DFT results

hydrogen interstitial (H_i) in a-In-Ga-Zn-O with In:Ga:Zn = 3:2:1; DD-PBE0 (remark: a learned potential made the glass; not checked against measurements; some of its traps are shallow in r2SCAN, and may ionise in a larger cell); σ[ε(+1/-1)], site-to-site: 0.21 eV; standard deviation of the (+1/-1) charge transition level over sites, after any downhill hop in each charge state: 0.19 eV
cyclo[C(CH3)(SiCl2)CHCHCHCH]* → cyclo[C(CH3)(SiCl)CHCHCHCH]* + Cl* on the Sc/Si-terminated ScSi(010) surface (axes c < a < b); rev-vdW-DF2 (remark: this method missed its lab check); forward barrier Ea,fwd, referenced to the adsorbed reactant: 0.30 eV
diamond cubic Si in Fd-3m, S on Si's site next to interstitial O, charge +1, spin 1/2, about C1 symmetry, nucleus: Si with 4 Si at 2.35 to 2.36 Å, 3.66 Å from the atom with the most spin; DD-PBE0 on HSE06 geometries; integrated spin magnetization in the atom's Voronoi volume: 0.027 electrons
monoclinic hafnium dioxide in P2_1/c, No. 14, Nb_Hf-V_O pair, O site, CN = 3 (Hf), d_avg = 2.08 Å, M = 0 μB (q = +3), 1 μB (q = +2); DD-r2SCAN (remark: the pair isn't bound at some charges; such values missed their lab check); emission linewidth at 0 K for electron capture by the +3 charge state: 0.54 eV
amorphous InGaZnO4 of low density (5.24 g/cm³), Zn atom (bonded to 4 O; 2.98 Å from the defect) at an O vacancy holding one H (charge +1; as H on metal; the missing O was bonded to 1 Ga and 2 Zn; nearest metals Ga at 1.9 Å, Zn at 2.1 Å, Zn at 2.2 Å, Zn at 3.0 Å and Ga at 3.0 Å); r2SCAN (remark: such values missed their lab check; a learned potential made the glass; includes a lasting rearrangement of the glass); C_Q(⁶⁷Zn): -14.2 MHz; asymmetry ηQ of the quadrupole coupling tensor: 0.83
Mo(NMe2)4 adsorbed on bare α-MoO3(010), adsorbed without dissociation, 0.77/nm²; r2SCAN+rVV10 (remark: electrons probably enter the slab's conduction band, so it's sensitive to the cell and method); net atoms-in-molecules (Bader) charge on the adsorbate: 1.61 e; change in vacuum level on adsorption: -3.37 eV
H2S adsorbed on bare C54-TiSi2(001), coverage 0.64 per nm², intact; optB88-vdW (remark: not checked against measurements; the thin slab distorts; the surface is metastable, as it has a lower form; at best metastable, as a reacted form is lower in r2SCAN+rVV10); electronic adsorption energy ΔE_ads, exothermic negative: -0.93 eV
Cu2Al3 in P-3m1, No. 164, V_Al defect; RPBE + transition-state theory with r2SCAN vibrations (remark: the same calculation in r2SCAN missed its lab check on diffusion in compounds; its lowest form is Cu vacancy plus Cu on Al's site); log10 of the basal-plane defect diffusion coefficient in cm²/s at 300 °C: -9.1
H-free a-SiO_xC_y with 9 at.% C (cell composition Si42C10O64), reaction Si-O + H2O → Si-OH + H-O of one molecule with one Si-O bond, attack on the Si of an SiO4 unit at one 1.67 Å bond chosen for a low saddle point, leaving O shared by 2 Si with a bridging angle of 133°; r2SCAN+rVV10 (remark: this method missed its lab check on reaction energies; the glass is a bond-switching model); Gibbs energy of reaction ΔrG (25 °C, all partial pressures 1 bar): -1.06 eV; Gibbs energy of reaction ΔrG (400 °C, all partial pressures 1 bar): -0.44 eV; Gibbs energy of reaction ΔrG (900 °C, all partial pressures 1 bar): 0.34 eV
nickel monoaluminide in Pm-3m, No. 221, surface step running in the [010] direction on the (100) facet with aluminum termination, (301) vicinal, 8.6 Å terraces, step height 1 layer, no reconstruction, 2nd-lowest-energy edge termination (PBEsol, midpoint μ), min. CN = 6 at Al, Al excess 0.5 atoms/period vs bulk + terraces; r2SCAN+rVV10 on rescaled PBEsol geometries (remark: such dipoles came out smaller than the few measured ones); step-induced dipole moment μ per edge repeat (μ > 0 lowers the work function): -0.152 D
Sc-site Cl at the Σ11 (113) symmetric grain boundary ([1-10] tilt axis) of L12-type Al3Sc, areal solute density 1/1.11 nm⁻²; PBEsol (remark: not checked against measurements); ΔE_seg for the lowest-energy segregation site, bulk Al3Sc substitutional reference (negative = attractive): -1.45 eV
gas-phase elimination of an atomic hydrogen anion from PHCl2⁻ to leave PCl2; ωB97M-V//ωB97X-D3(BJ) (remark: not checked against measurements); energy change on dissociation at 0 K: 3.55 eV
aqueous half-reaction [Fe(OH)4]⁻ + e⁻ ⇌ [Fe(OH)4]²⁻; PBE0-D3(BJ)/SMD//B3LYP-D4 with no outer waters and a literature proton hydration energy (remark: the same calculation in ωB97M-V/SMD missed its lab check; the method's mean absolute error on like measurements is 0.38 V); standard redox potential (vs. SHE): -1.19 V
the gas-phase reaction SiCl3(OiPr) → SiCl2(OiPr) + Cl; a collision-limit estimate on r2SCAN-D4//PBE0-D3(BJ) (remark: not checked against measurements); log10 of an upper bound on the high-pressure rate constant in s⁻¹ at 200 °C: -32.7; log10 of an upper bound on the high-pressure rate constant in s⁻¹ at 300 °C: -23.9; log10 of an upper bound on the high-pressure rate constant in s⁻¹ at 400 °C: -17.8
the reaction Ti(N(CH3)2)(Cp)* → Ti(N(CH3)2)* + (Cp)* on N/Ti-terminated TiN(100); harmonic transition-state theory on optB88-vdW//rev-vdW-DF2 (remark: the same calculation in rev-vdW-DF2 missed its lab check on barriers); log10 of the rate constant of the forward reaction in s⁻¹ at 200 °C: -13.1; log10 of the rate constant of the forward reaction in s⁻¹ at 300 °C: -8.4; log10 of the rate constant of the forward reaction in s⁻¹ at 400 °C: -5.1; log10 of the reverse rate constant in s⁻¹ at 300 °C, per site at unit coverages: 7.9
gaseous Ta(NtBu)(NMe2), name: (tert-butylimido)(dimethylamido)tantalum; ωB97M-V//ωB97X-D3(BJ) (remark: not checked against measurements; spin-contaminated); anion VDE: 1.13 eV